Calculated properties

CH2 adsorbed on Al/Sc-terminated Al3Sc(111) precovered with 8.6 CH3 per nm², 1.16 nm² cell | rev-vdW-DF2 | shortest bond from adsorbate C to surface Al 2.00 Å | shortest bond from adsorbate C to surface Sc 2.31 Å | shortest bond from adsorbate H to surface Sc 2.20 Å | longest C-H bond length within the adsorbate 1.11 Å
gas-phase protolysis Ti(CH3)2Cp2 + CH3OH → Ti(CH3O)(CH3)Cp2 + CH4 | transition-state theory with Eckart tunneling on ωB97M-V//ωB97X-D3(BJ) (remark: this method missed its lab check on rates) | log10 of the rate constant in cm³ molecule⁻¹ s⁻¹ (100 °C, high-pressure limit) -26.0 | log10 of the rate constant in cm³ molecule⁻¹ s⁻¹ (200 °C, high-pressure limit) -23.8 | log10 of the rate constant in cm³ molecule⁻¹ s⁻¹ (300 °C, high-pressure limit) -22.3 | log10 of the rate constant in cm³ molecule⁻¹ s⁻¹ (400 °C, high-pressure limit) -21.2
InGaZnO4 with an amorphous structure, reaction In-O + NH3 → In-NH2 + H-O of one molecule with one In-O bond, at one 2.27 Å bond picked for a low product, with the attacked In bonded to 5 O, and the leaving O to 1 Ga, 2 Zn and 1 In at angles of 90°, 95° and 118° to the bond | transition-state theory on r²SCAN+rVV10 (remark: not checked against measurements; a learned potential made the glass; other bonds change too; the search is unsure in glasses with a metal; includes the molecule's move from another atom, where it may react more easily; the attacked bond doesn't fully break; no tunnelling or back reaction) | log10 of the rate constant in s⁻¹ (once the molecule is beside the bond, 400 °C) -1.0 | log10 of the rate constant in s⁻¹ (once the molecule is beside the bond, 900 °C) 5.0
GaAs, Te_As-H_i complex, charge 0, C3v symmetry, local vibrational mode: the highest of 2, mainly a stretch of Ga-H | DFT (r2SCAN) | harmonic wavenumber 1704 cm-1 | harmonic wavenumber (64-site cell, one k-point) 1692 cm-1 | harmonic wavenumber (D in place of the defect's H) 1211 cm-1
interstitial O in amorphous In-Ga-Zn oxide (In:Ga:Zn = 3:1:2), at a site where it rests at charge 0 as a peroxide ion, with O bonded to Zn at 1.99 Å, In at 2.29 Å, In at 2.36 Å, and O bonded to In at 2.15 Å, In at 2.48 Å, Fermi level at the conduction band minimum, against ½O2 | HSE06 (relaxed in HSE06) (remark: a learned potential made the glass; not checked against measurements, and a related check on crystals missed; one site in one model) | formation energy (charge 0) 1.17 eV | formation energy (charge -1) 0.55 eV | formation energy (charge -2) -0.63 eV
formation of PtH(CH3)2(PH2) from Pt(CH3)2 and PH3 by gas-phase oxidative addition | PBE0-D3(BJ)//ωB97X-D3(BJ) (remark: the same calculation in ωB97M-V missed its lab check on transition metals' reaction enthalpies; a species has a lower, rearranged form; strong spin-orbit coupling is left out; a species is a high-lying triplet, not what would really form) | reaction enthalpy at 298 K 47.2 kJ/mol
amorphous Ga-Zn-O with Ga:Zn = 1:1, O atom (bonded to 1 Ga and 3 Zn at 1.86 to 2.09 Å), pristine, quenched model 5 | HSE06 on r²SCAN geometries (remark: such values missed their lab check; a learned potential made the glass) | quadrupole coupling C_Q of ¹⁷O 3.95 MHz
CHCHCHCHCCH(a) → CHCCHCHCHC(a) + H(a) on TiN(100)-N/Ti | harmonic transition-state theory on RPBE//rev-vdW-DF2 | log10 of the forward rate constant in s⁻¹ (200 °C) -0.6 | log10 of the forward rate constant in s⁻¹ (300 °C) 1.8 | log10 of the forward rate constant in s⁻¹ (400 °C) 3.4 | log10 of the backward rate constant in s⁻¹ (300 °C, per site at unit coverages) 9.2
SiO2(101) (α-cristobalite, 4.9 single silanols/nm²), band of the symmetric Ga-C stretch of CH3 bonded to Ga (one mode per cell) at the reacting site after the step Hf-O-H* + GaMe3 → Hf-O-GaMe2* + CH4 (earlier: HfCl4 binds at O-H and loses Cl as HCl, then H2O replaces the grafted group's Cl with OH, releasing HCl (three times)), in-plane cell area of 1.6 nm² | r²SCAN+rVV10 (remark: not checked against measurements; the product may have lower forms) | infrared intensity (per cell, field normal to the surface) 2.0 km/mol
monoclinic HfO2, La_Hf-W_Hf complex, charge -2, spin 3/2, about C1 symmetry, nucleus: Hf with 7 O at 2.03 to 2.27 Å, 3.35 Å from the atom with the most spin | hybrid DFT (HSE06) | net spin on the atom (in its Voronoi cell) 0.010 electrons | net s spin on the atom (in its PAW sphere) 0.001 electrons | net d spin on the atom (in its PAW sphere) 0.010 electrons
gaseous GeCl3(NMe2), name: trichloro(dimethylamino)germane | CCSD(T)//ωB97X-D3(BJ) (remark: not checked against measurements) | vertical ionization energy 9.28 eV | adiabatic ionization energy 8.58 eV | adiabatic electron affinity 1.24 eV | anion vertical detachment energy 2.99 eV
OH(ad) on a Mo(321) slab preloaded with 1.8 acac ligands per nm², 1.67 nm² cell, acac: acetylacetonate | RPBE//rev-vdW-DF2 (remark: the same calculation in rev-vdW-DF2 missed its lab check on clean surfaces; the layer has a lower arrangement that the search missed; the clean surface's cell may differ in width) | change in adsorption energy from the clean surface (positive if weaker) 0.15 eV
homogeneous gas reaction in which B(CH3)3 and GeH4 swap ligands to yield BH(CH3)2 and GeH3CH3 | transition-state theory with Eckart tunneling on ωB97M-V//ωB97X-D3(BJ) (remark: not checked against measurements) | log10 of the reaction probability per collision (100 °C, high-pressure limit) -25.2 | log10 of the reaction probability per collision (200 °C, high-pressure limit) -20.9 | log10 of the reaction probability per collision (300 °C, high-pressure limit) -18.0 | log10 of the reaction probability per collision (400 °C, high-pressure limit) -16.0
c-In2O3, F_i, N↑ − N↓ equivalent to 1 μB at q = 0 and 0 μB at q = -1 | DD-r²SCAN (remark: one vibration describes it poorly; from an extrapolated curve; such values missed their lab check) | Huang Rhys factor (charge 0, from the geometry of charge -1) 56
zinc-blende Si0.5Ge0.5, Co_i, an ordered alloy, charge 0, spin 3/2, about Td symmetry, nucleus: Si with 4 Ge at 2.40 Å, 7.21 Å from the atom with the most spin, mean of 4 alike | hybrid DFT (HSE06) (remark: the isotropic part lacks core polarization) | isotropic ²⁹Si hyperfine coupling a -3.19 MHz | axial ²⁹Si hyperfine coupling b (A∥ = a + 2b) -0.06 MHz
RuTi [Pm-3m], Rh on Ti's site, rich limits set by the pure elements or spontaneous vacancies, ignoring other compounds | PBEsol on r²SCAN geometries (remark: not checked against measurements) | solution energy (Ru-rich, Rh from bulk Rh) 0.99 eV | solution energy (Ti-rich, Rh from bulk Rh) 2.50 eV